The (100) surface of Co3Pt4Ni in I4/mmm (3.8 Å film) was studied in HISS (remark: doubtful: it includes the strain energy of another functional's geometry), where its surface energy per unit area equals 1.95 J/m².
The (11-20) surface of NiPt in P3m1 (8.0 Å film) was studied in LDA (remark: doubtful: it includes the strain energy of another functional's geometry), where its surface energy per unit area equals 2.81 J/m².
Within HSE06, the (100) surface of CsAg3Se2 in C2/m (7.6 Å film) is found to have a surface energy per unit area of 0.34 J/m².
Within PBEsol, a (100) slab of NbCoP in Pnma (6.1 Å slab) is found to have a surface energy per unit area of 3.00 J/m².
Within PET-OMat-S (machine-learned potential), a (010) slab of lapieite (CuNiSbS3) (11.1 Å slab) is found to have a surface energy per unit area of 0.50 J/m².
A (110) slab of Ta3Mo2 in I4/mmm (9.1 Å slab) was studied in N12 (remark: doubtful: it includes the strain energy of another functional's geometry), where its surface energy per unit area equals 2.89 J/m².
The (010) surface of In3GaNAs3 in Cm (10.1 Å film) was studied in HSE12s (remark: doubtful: it includes the strain energy of another functional's geometry), where its surface energy per unit area equals 0.41 J/m².
Within r2SCAN+rVV10, a (010) slab of laurionite-type HPbOI (4.2 Å slab) (remark: doubtful: it includes the strain energy of another functional's geometry) is found to have a surface energy per unit area of 0.30 J/m².
Within PBEsol+U, the (001) surface of CaCoF4 in I41/a (10.9 Å film) (remark: doubtful: it includes the strain energy of another functional's geometry) is found to have a surface energy per unit area of 0.73 J/m².
A (100) slab of Sc4FeCo3 in I4/mmm (4.3 Å slab) was studied in HISS (remark: doubtful: it includes the strain energy of another functional's geometry), where its surface energy per unit area equals 0.88 J/m².
A (100) slab of Y3PSb2 in I4/mmm (6.3 Å slab) was studied in LDA (remark: doubtful: it includes the strain energy of another functional's geometry), where its surface energy per unit area equals 1.36 J/m².
Within SevenNet-0 (machine-learned potential), a (100) slab of InAl8 in I4/mmm (17.6 Å slab) is found to have a surface energy per unit area of 0.55 J/m².
A (101) slab of CaCu4Zn2 in I4/mmm (11.7 Å slab) was studied in WC (remark: doubtful: it includes the strain energy of another functional's geometry), where its surface energy per unit area equals 1.77 J/m².
Within PBEsol, a (110) slab of V2Ru2Ga in Cmcm (8.9 Å slab) is found to have a surface energy per unit area of 2.99 J/m².
Within PBEsol, a (100) slab of FePdP in P4/nmm (10.8 Å slab) is found to have a surface energy per unit area of 1.87 J/m².
A (010) slab of Ga2AlAsSe3 in Cm (7.7 Å slab) was studied in r2SCAN+D3(BJ)-ATM (remark: doubtful: the cells may differ in a second way, such as a distortion that only some of them made, so their differences needn't come from the stated change), where its surface energy per unit area equals 0.54 J/m².
A (110) slab of La2AgCu in P4/mmm (7.9 Å slab) was studied in PBEsol, where its surface energy per unit area equals 0.93 J/m².
Within PET-OMat-S (machine-learned potential), a (100) slab of V3P in I-4 (11.6 Å slab) is found to have a surface energy per unit area of 2.60 J/m².
A (100) slab of SrCo2Ga2 in P4/nmm (6.2 Å slab) was studied in optB88-vdW (remark: doubtful: it includes the strain energy of another functional's geometry), where its surface energy per unit area equals 1.33 J/m².
A (100) slab of CsK2Au2 in Cmc2_1 (7.7 Å slab) was studied in HSE12s (remark: doubtful: it includes the strain energy of another functional's geometry), where its surface energy per unit area equals 0.14 J/m².
Within r2SCAN, a (100) slab of ordered Zr0.5Ti1.5Ge in I4mm (5.6 Å slab) is found to have a surface energy per unit area of 2.12 J/m².
Within r2SCAN, a (010) slab of zinc diphosphide in Pna2_1 (5.1 Å slab) is found to have a surface energy per unit area of 1.05 J/m².
Within PET-OMat-S (machine-learned potential), a (11-20) slab of ordered LaTe0.75S0.25 in R-3m (8.7 Å slab) is found to have a surface energy per unit area of 0.70 J/m².
Within MEAM (force field), a (11-20) slab of Fe3Co2Ni in P3m1 (6.1 Å slab) (remark: not the ground state) is found to have a surface energy per unit area of 2.22 J/m².
Within PBEsol, a (10-10) slab of BaTiV2O8 in P-3m1 (9.5 Å slab) is found to have a surface energy per unit area of 1.05 J/m².
The (010) surface of Sc3Sb2Te in C2/m (12.3 Å film) was studied in HSE06 (remark: doubtful: it includes the strain energy of another functional's geometry), where its surface energy per unit area equals 1.24 J/m².
Within PBEsol, the (100) surface of Ru2CuAl3 in Pmma (10.4 Å film) is found to have a surface energy per unit area of 2.19 J/m².
Within r2SCAN, the (001) surface of Au5Ag2In3 in C2/c (5.2 Å film) is found to have a surface energy per unit area of 0.70 J/m².
Within r2SCAN, the (110) surface of Nb2MoZn in P4/mmm (6.9 Å film) is found to have a surface energy per unit area of 2.35 J/m².
Within HSE12, a (10-10) slab of Nb2RhAl3 in P6_3/mmc (4.5 Å slab) (remark: doubtful: it includes the strain energy of another functional's geometry) is found to have a surface energy per unit area of 2.16 J/m².
A (100) slab of TiNb2Ge2 in P4/mbm (13.5 Å slab) was studied in r2SCAN, where its surface energy per unit area equals 2.51 J/m².
Within vdW-DF3-opt2, a (11-20) slab of LiBaP in P6_3/mmc (9.0 Å slab) (remark: doubtful: it includes the strain energy of another functional's geometry) is found to have a surface energy per unit area of 0.84 J/m².